First-principles data

We ran DFT (PBE) on the L10 CoPt(110) surface (11.3 Å thick) and found that its electron work function is 4.93 eV.
When the WC-type niobium nitride(11-20) surface (7.3 Å thick) is calculated with DFT (PBEsol), the electron work function is 4.14 eV. In experiments on NbN (phase not stated), the work function is 3.92 eV.
We ran PBE+D3(BJ) on a sheet of CuSn3O4 (remark: doubtful) and found that its electron work function is 4.37 eV.
We ran DFT-LDA on a sheet of ScVTe10 in Amm2 (1 layer) (remark: doubtful) and found that its electron work function is 4.93 eV.
We ran r2SCAN meta-GGA on the (100) surface of KIn2Ga2 in I4/mmm (4.6 Å film) and found that its electron work function is 3.29 eV.
We ran DFT (PBE) on the PtCoO2(11-20) surface in R-3m (4.3 Å thick) and found that its electron work function is 4.78 eV.
We ran DFT (PBEsol) on the TiNiSi4(11-20) surface in R-3m (7.3 Å thick) and found that its electron work function is 4.58 eV.
We ran DFT (PBE) on a (001) film of Ta (about 10 Å thick) and found that its electron work function is 3.80 eV.
We ran DFT-LDA on the CuAsN2(110) surface in I-42d (8.0 Å thick) and found that its electron work function is 5.42 eV.
We ran WC on the ordered W0.5Mo0.5Si2(110) surface in Cmme (3.9 Å thick) and found that its electron work function is 5.04 eV.
We ran DFT (PBEsol) on the Li3Ga2(0001) surface in R-3m (13.8 Å thick) and found that its electron work function is 4.34 eV.
We ran DFT (PBE) on the (100) surface of Ta2NbC3 in C2/m (13.3 Å film) and found that its electron work function is 3.36 eV.
We ran revPBE on a (110) film of Li2GaPTe (about 10 Å thick (on the ordered crystal's own axes)) and found that its electron work function is 4.44 eV.
We ran DFT (PBEsol) on the NiAl2(001) surface in Immm (4.0 Å thick) and found that its electron work function is 4.19 eV.
We ran DFT (PBE) on the Co2FeSi(110) surface in Fm-3m (6.0 Å thick) and found that its electron work function is 4.80 eV.
When the C49 titanium disilicide(001) surface in Cmcm (8.9 Å thick) is calculated with DFT (PBEsol), the electron work function is 4.54 eV. In the lab, TiSi2 (Fddd) shows a work function of 3.95 eV.
When a 2D form of SnNbVS6 in Cm (1 monolayer) is calculated with r2SCAN meta-GGA (remark: doubtful), the electron work function is 6.09 eV.
When the (100) surface of CoPtSi2 in Pmn21 (10.3 Å film) is calculated with DFT (PBE), the electron work function is 4.73 eV.
We ran AM05 on the Rh3Te4(001) surface in C2/m (17.8 Å thick) and found that its electron work function is 4.59 eV.
We ran DFT (PBE) on the YNi2Si2(100) surface in I4/mmm (3.9 Å thick) and found that its electron work function is 4.25 eV.
We ran PW91 on a 2D form of zinc indium sulfide (ZnIn2S4) (remark: doubtful) and found that its electron work function is 6.82 eV.
We ran WC on a (110) slab of molybdenum (Mo) (thickness t ≈ 9 Å) and found that its electron work function is 4.72 eV.
When the FeSi-type osmium monosilicide(001) surface in P2_13 (9.6 Å thick) is calculated with DFT (PBEsol), the electron work function is 4.97 eV.
We ran DFT (PBE) on the LuOs2Si2(100) surface in I4/mmm (8.2 Å thick) and found that its electron work function is 4.59 eV.